DFT results

According to HISS, Hf5In (P4/mmm) has a density of states within about 0.4 eV of the Fermi energy of 0.684 states/eV per atom.
According to HSE06, a neutral vacant zirconium site (site 5 of 5) in Al3ScZr12 (P4/mmm) (supercell size: 32 atoms) has a density of states within about 0.4 eV of the Fermi energy of 0.837 states/eV per atom.
According to r²SCAN, an antimony substitutional on selenium (site 1 of 2) in Hg7Se2Te5 (Cm) (substituted fraction x = 1/6) has a computed energy gap between occupied and unoccupied states of 0.000 eV.
According to r2SCAN+SOC, a neutral antimony interstitial in La5Sb6Y (C2/m) (36-atom cell, chemical potentials of the pure elements) (remark: doubtful: it includes the strain energy of another functional's geometry) has a defect formation enthalpy ΔHf of 2.65 eV.
At the HSE06 level, NaLiZnO2 (P3m1) shows a computed maximum bandgap in the neighbourhood of the Fermi energy of 3.442 eV and a computed energy gap between occupied and unoccupied states of 3.442 eV.
At the PBEsol level, a neutral vacant iridium site (site 2 of 3) in Ir3Ru3V2 (Pm) (supercell size: 32 atoms) shows a density of states within about 0.4 eV of the Fermi energy of 0.973 states/eV per atom.
At the WC level, Ag5AuMn2Pd3 (Cm) shows a density of states within about 0.4 eV of the Fermi energy of 0.389 states/eV per atom, a near-EF spin polarization of -27.37 % and a largest atomic spin magnetic moment of 4.161 μB.
At the revTPSS level, a neutral vacant iodine site in CaINSr (P6_3mc) (supercell size: 32 atoms) (remark: doubtful: the moment doesn't fit the electron count, so bands are partly filled on this k-mesh) shows a computed maximum bandgap in the neighbourhood of the Fermi energy of 0.914 eV and a computed energy gap between occupied and unoccupied states of 0.000 eV.
At the LDA level, a neutral vacant selenium site (3-fold site) in a sheet of Bi2SSe2 (35-atom cell, chemical potentials of the pure elements) (remark: doubtful: it includes the strain energy of another functional's geometry) shows a defect formation enthalpy ΔHf of 1.44 eV.
According to r²SCAN, a platinum substitutional on rhodium in Ir4Rh (C2/m) (substituted fraction x = 1/6) has a unit-cell parameter a of 8.586 Å, a lattice parameter b of 3.838 Å, a lattice constant c of 6.070 Å, an average distance from the impurity site to the 12 nearest atoms of 2.734 Å and a relative change in volume per atom of 0.376 %.
At the r²SCAN level, the (101) surface of LaPd4Sn2 (I4/mcm) (11.7 Å film) shows a surface formation energy of 1.20 J/m².
According to r²SCAN, a copper substitutional on zinc (site 1 of 4) in MoTa3Zn8 (P3m1) (substituted fraction x = 1/24) has a unit-cell parameter a of 4.970 Å, a lattice constant c of 7.999 Å, an average distance from the impurity site to the 6 nearest atoms of 2.464 Å and a relative change in volume per atom of -0.327 %.
According to r2SCAN+rVV10, the (100) CrTa4 surface (I4/m) (film 3.6 angstroms in thickness) has a density of states within about 0.2 eV of the Fermi energy of 0.971 states/eV per atom, a near-EF spin polarization of -13.88 % and a largest atomic spin magnetic moment of 3.860 μB.
At the r2SCAN+SOC level, a zinc substitutional on aluminum in AlAsIn3Sb3 (Amm2) (substituted fraction x = 1/4) (remark: doubtful: it includes the strain energy of another functional's geometry) shows a ΔE_sub of 0.59 eV.
According to PBEsol, Fe2MnPt (I4/mmm) (remark: not the ground state) has an elastic stiffness c33 of 256.1 GPa, an elastic stiffness c44 of 77.94 GPa and a largest atomic spin magnetic moment of 3.114 μB.
According to PBEsol, a neutral vacant titanium site in Al2Nb2Ti (P4/mbm) (30-atom cell, chemical potentials of the pure elements) has a defect formation enthalpy ΔHf of 3.87 eV.